Computed values

Formula & Symmetry & Case & Functional & Remark & Electron affinity (EA) [eV] & experimental value \\
\hline
InGaAlSb$_3$(11$\bar{2}$0) slab & #156 & slab thickness = 8.9 Å & SCAN & - & 3.99 & - \\
ordered In$_{0.5}$Ga$_{0.5}$Sb(11$\bar{2}$0) slab & #156 & slab thickness = 4.5 Å & LDA & - & 3.95 & - \\
ordered SrZr$_{0.5}$Ti$_{0.5}$O$_3$(100) slab & #87 & slab thickness = 8.3 Å & r2SCAN+D3(BJ)-ATM & - & 2.91 & - \\
ordered Sn$_{0.5}$Ge$_{0.5}$S$_{0.5}$Se$_{1.5}$ & #8 & ultrathin sheet, 1-layer slab & HSE06@PBE & doubtful & 5.52 & - \\
digallium tritelluride(010) slab & #9 & slab thickness = 6.4 Å & PBEsol+D3 & - & 4.47 & - \\
Al$_3$As$_2$Sb(100) slab & #44 & slab thickness = 4.1 Å & PBEsol+D3(BJ) & - & 3.58 & - \\
Al3P2As & P3m1 & (11-20) surface, 5.9 Å film & HSE06 & - & 4.93 & - \\
lanthanum lutetium oxide(11$\bar{2}$0) slab & #156 & slab thickness = 7.5 Å & HSE06@PBE & - & 1.13 & - \\
lithium bismuthide(0001) slab & #194 & slab thickness = 4.2 Å & PBE+D3(BJ) & - & 2.02 & - \\
platinum(IV) sulfide & #164 & ultrathin sheet, 1-layer slab & PBEsol & - & 4.37 & - \\
ordered In$_{0.6}$Al$_{0.2}$Ga$_{0.2}$As(010) slab & #8 & slab thickness = 4.2 Å & PBE0@PBE & - & 3.05 & - \\
boron nitride & #42 & ultrathin sheet, 2L & optB88-vdW & - & 1.87 & BN (cubic, F-43m): electron affinity -0.3 eV \\
In$_5$GaSe$_4$S$_2$ & #8 & ultrathin sheet, 2L & PBE+D3(BJ) & doubtful & 4.63 & - \\
Ge$_3$H & - & ultrathin sheet & revPBE & - & 3.67 & - \\
GaAlNAs & P3m1 & (11-20) surface, 7.0 Å film & LDA & - & 4.07 & - \\
GaAl4P5 & Imm2 & (100) surface, 5.8 Å film & LDA & - & 5.36 & - \\